Calculated properties

* L10 PtCd, DFT-r2SCAN optimised crystal structure: LAK + Boltzmann transport with a constant mean free path (remark: not checked against measurements) transverse orbital magnetoresistance Δρ/ρ at Bλ = 100 T nm (averaged over three axes) 0.46 %, transverse orbital magnetoresistance Δρ/ρ at Bλ = 1000 T nm (averaged over three axes) 17 %, longitudinal orbital MR ratio [ρ(B) − ρ(0)]/ρ(0) at Bℓ = 100 T nm, three-axis mean 0.097 %, longitudinal orbital MR ratio [ρ(B) − ρ(0)]/ρ(0) at Bℓ = 1000 T nm, three-axis mean 2.0 %
* bare C54-TiSi2(001), reaction [C4H9O3P]H* + Hf(NMe2)4 → [C4H9O3P]Hf(NMe2)3* + HNMe2 (Hf(NMe2)4 = tetrakis(dimethylamido)hafnium) at a full inhibitor layer of butylphosphonic acid (bound by BuPO3H2 → PC4H10O3* + H*; 3.8 per nm²), less one molecule per cell,, 1.57 nm² cell: rev-vdW-DF2//r2SCAN+rVV10 (remark: not checked against measurements; a chelated product may be lower; the slab has a lower form) reaction energy from the separated reactants to the adsorbed products -1.70 eV, ΔE_rxn (separated reactants → separated products) -1.73 eV
* supported Ir_6 cluster on a graphene sheet, unreacted adsorbed state: DFT (PBEsol) (remark: the same calculation in r2SCAN+rVV10 missed its lab check; the program warned about an electronic state) energy of the heaped or upright form less the flat-lying form -1.22 eV
* gaseous GaH2(SMe): PBE0-D3(BJ) molecular dipole moment 1.42 D, energy of the highest occupied molecular orbital -7.12 eV, calculated ε_LUMO − ε_HOMO 5.74 eV, E_ZPVE 138.1 kJ mol⁻¹, standard molar entropy S°_m(298 K) 318 J/(mol K), harmonic IR peak position of the most intense band 2022 cm-1
* a-InGaZnO4 model prepared by cooling at 3 K/ps, O atom (bonded to 2 Ga and 2 Zn; 3.15 Å from the defect) at an O vacancy (charge 0; the missing O was bonded to 2 In, 1 Ga and 1 Zn; nearest metals Ga at 1.5 Å, Zn at 1.8 Å, In at 2.0 Å, In at 2.5 Å and Zn at 3.3 Å): r2SCAN meta-GGA (remark: such values missed their lab check; a learned potential made the glass) C_Q (e²qQ/h) of ¹⁷O 3.08 MHz, quadrupole asymmetry parameter η 0.70
* bare Cu(111), O atom (bonded to O, and to 2 Cu of the surface; one of 2 alike) of intact adsorbed O2, coverage 1.14 per nm²: r2SCAN ΔSCF on r2SCAN+rVV10 geometries (remark: not checked against measurements) O 1s BE shift from O with 2 bonded H neighbors in H2O vapor (WF of the adsorbate-free surface added) -4.84 eV, O 1s binding-energy shift excluding final-state relaxation, with the pre-adsorption surface work function added (reference: O bonded to 2 H in gas-phase H2O) 1.42 eV, relaxation contribution to the O 1s chemical shift relative to O bonded to 2 H in the free H2O molecule, after addition of the adsorbate-free substrate's work function -6.26 eV
* step in which adsorbed N2H4 and adsorbed Cl react to give adsorbed NH2NH and adsorbed HCl on Ni(111): rev-vdW-DF2 (remark: not checked against measurements) ΔE_rxn (species adsorbed separately) 1.18 eV
* vicinal 4H-SiC(0001) surface with bilayer steps and H termination, reaction CH3(g) + H* → CH4(g) (abstraction by a radical) at a surface C atom at a step's edge, cell cross-section 2.62 nm² parallel to the surface: HSE06-D3(BJ)//r2SCAN+rVV10 (remark: r2SCAN+rVV10 missed its lab check on barriers) barrier height referenced to the adsorbed state 0.45 eV, E_TS relative to separated reactants 0.26 eV, reverse barrier height with respect to the products in their adsorbed state 0.70 eV, E_a,overall incl. desorption (largest energy increase from any state to a later one) 0.45 eV
* W in Im-3m, B trapped at a vacancy, B next to 5 W, including the vacancy's formation, B taken from α-rhombohedral B: RPBE on rescaled r2SCAN geometries (remark: not checked against measurements) solution energy E_sol excluding zero-point energy 2.65 eV
* methylated amorphous SiO2 with 2.8 × 10¹⁴ Si-CH3/cm² and 1.4 × 10¹⁴ OH/cm² (SiOCH model), reaction O-H* + AlH3(NMe3) → O-AlH2(NMe3)* + H2 (AlH3(NMe3) = trihydrido(trimethylamine)aluminium), cell footprint 1.45 nm²: rev-vdW-DF2//r2SCAN+rVV10 (remark: not checked against measurements; one patch of a glass that a learned potential made; the slab may have a lower form) reaction energy from the separated reactants to the adsorbed products -1.95 eV, ΔE_rxn (separated reactants → separated products) -1.90 eV, energy of desorption of the volatile product 0.05 eV
* Mn (single atom) / free-standing pristine 1L 1H-TaS2: rev-vdW-DF2 (remark: the same calculation in r2SCAN+rVV10 missed its lab check) adsorption energy at the most stable site, relative to the isolated atom (positive = bound) 3.62 eV, saddle-point energy for passing through, measured from the free-atom limit -0.71 eV, energy at the most stable site relative to bulk Mn 0.32 eV, energy of the penetration transition state referenced to bulk Mn 3.22 eV
* NH3 + SiF(OSiH3)3 → HF + Si(NH2)(OSiH3)3 transition state (gas phase), singlet path; second reactant: a molecular model of a fluoride; surface modeled: silica: ωB97X-D3(BJ) length of the forming Si–N bond 1.85 angstrom, MBO of the forming Si–N bond 0.89
* MoNCl2* → MoNCl* + Cl* on the Mo/N-terminated β-Mo2N(001) surface: r2SCAN+rVV10//rev-vdW-DF2 (remark: the same calculation in rev-vdW-DF2 missed its lab check) activation barrier relative to the adsorbed reactant 0.42 eV
* Co(0001) with adsorbed CHCN: optB88-vdW//rev-vdW-DF2 (remark: the same calculation in rev-vdW-DF2 missed its lab check) formation energy taking CH4(g), NH3(g) and H2(g) as reference states 3.32 eV
* alpha-Al2O3, point defect Cu_{Al}, defect charge -2, Cu in a relaxed off-site position, scattering by free carriers excluded, 1e20 defects per cm³, mean over crystal directions: PBEsol (partly with r2SCAN force constants) + T-matrix and Boltzmann transport (remark: the same calculation in r2SCAN missed its lab check on dopants that give free carriers; the defect's scattering is probably a little low; may not be converged in the phonon mesh) lattice thermal conductivity (LTC) at T = 200 K 41.5 W/(m K), lattice thermal conductivity (LTC) at T = 400 K 19.8 W/(m K), lattice thermal conductivity (LTC) at T = 600 K 13.6 W/(m K)
* Co/Si-terminated CoSi(100): SiCl3OC(CH3)(CHC(CH3)(O))* -> acac* + SiCl3*, acac: acetylacetonate: rev-vdW-DF2 (remark: this method missed its lab check; only an estimate, as no saddle converged) transition-state level on the energy profile, with the gas-phase reactant as zero -1.51 eV